Calculated properties

## CCCHO(ads) → CHCC(ads) + O(ads) on the Rh(100) surface
RPBE//rev-vdW-DF2 results
activation barrier from the adsorbed reactant: 1.29 eV

## clean Ta(110), Cl atom (in Cl3Hf; bonded to Hf, and to 3 Ta of the surface; one of 2 alike) of the adsorbed product of the step HfCl4 → HfCl3* + Cl*, coverage 0.81 per nm²
r2SCAN on r2SCAN+rVV10 geometries results
remark: the product may have lower forms
Bader charge of Cl (ground state): -0.78 e
Bader charge of Cl (with the core hole, counting its charge): -0.23 e
adsorbate's gain of Bader electrons with the core hole (which overstates the charge transfer): 0.61

## polar o-phase (Pca21) Hf0.5Zr0.5O2 (111) layer between two grounded Rh (111) contacts, 6 cation planes thick, ordered alloy, fcc Rh strained to fit the film, abrupt single-domain model, polarization counted from cubic fluorite, with 1/2 O added and 1/2 H added for each outermost cation at its top interface, at the bottom electrode
PBEsol on r2SCAN+rVV10 geometries results
remark: the same calculation in r2SCAN+rVV10 missed its lab check; includes any change in the interface's bonding
change in the electron barrier on polarization switching (pointing away from the electrode minus toward it): -0.07 eV

## cubic Sc2O3 in Ia-3, K_i migration, path: the lowest for long-range travel, charge +1
DFT (r2SCAN) results
remark: a rival form or path lies close; not checked against measurements
migration volume (positive if pressure raises the barrier): 5.5 Å³
slope of the migration barrier with tensile biaxial strain in the (001) plane (minimum over orientations): -173 meV/%
slope of the migration barrier with tensile biaxial strain in the (001) plane (maximum over orientations): 15 meV/%
slope of the migration barrier with tensile strain under uniaxial stress along [110] (minimum over orientations): -93 meV/%
slope of the migration barrier with tensile strain under uniaxial stress along [110] (maximum over orientations): 36 meV/%